Formula	Case	Theory	Remark	Result
Si interstitial defect near the interface between SiO2 and the underlying Si3N4	2.3 Å into the amorphous Si3N4 from interface 1, bonded to 2 N at charge +2, bonded to 1 N + 3 Si at charge -2, Fermi level at the VBM of amorphous Si3N4, against Si	DFT (r2SCAN)	one site in one model; its rebonding leaves an atom further out short of a bond; not converged with the cell's size; not checked against measurements	formation energy (charge +2) 0.32 eV
a-InZnO (In:Zn = 2:1)	O atom (bonded to 3 In and 1 Zn at 2.12 to 2.30 Å), non-defective cell, melt-quench realization 6	LAK on r²SCAN geometries	such values missed their lab check; a learned potential made the glass	quadrupole coupling C_Q of ¹⁷O 2.06 MHz